Simulation summary

Task: estimate the BEEF-vdW result for V3As2 (space group P4/m).
Answer: electronic density of states near the Fermi level (within about 0.4 eV) 0.823 states/eV per atom, spin polarisation near the Fermi level 10.06 % and largest single-site spin moment (m_max) 1.334 Bohr magnetons

Task: estimate the r²SCAN-L result for HfFeAuSi2 (space group I-4m2).
Answer: electronic density of states near the Fermi level (within about 0.2 eV) 0.577 states/eV per atom

Task: estimate the HISS result for a sheet of Hf3TiS8 (+3% biaxial strain in its plane).
Answer: valence band maximum below the vacuum level 7.54 eV

Q: What does PET-OMat-S (machine-learned potential) give for Sn7S2Se2Te3 (space group R-3m) (-1.2% biaxial strain in the (0001) plane)?
A: The strain energy is 1.174 meV atom⁻¹ and the average in-plane normal stress (+ tensile, − compressive) is -0.554 GPa.

Q: What does DFT (LDA) give for hexagonal MnRuGe (space group P63/mmc)?
A: The net spin moment is 0.84 Bohr magnetons per atom.

Q: What does DFT-PBEsol give for tetragonal Zr2FeIr (space group P4/mmm) (uud state)?
A: The electronic density of states near the Fermi level (within about 0.4 eV) is 0.744 states/eV per atom, the spin polarisation near the Fermi level is 8.63 % and the largest single-site spin moment (m_max) is 1.256 Bohr magnetons.

Task: estimate the DFT-HSE06 result for cubic SiTe2 (space group Pa-3) ([111] axis strained uniaxially by -0.8%).
Answer: theoretical bandgap 0.00 eV

Q: What does DFT-PBEsol give for Sc5Sb (space group Cmmm) (at 0.5 GPa)?
A: The electronic density of states near the Fermi level (within about 0.2 eV) is 1.522 states/eV per atom.